Calculated properties

[DFT-LDA] SrGe2As2 in R-3m: E_f = -0.45 eV/atom
[DFT-LDA] Sr2Zn3InGe4 in P-4m2: N(E) within ~0.4 eV of E_F = 0.255 states/eV per atom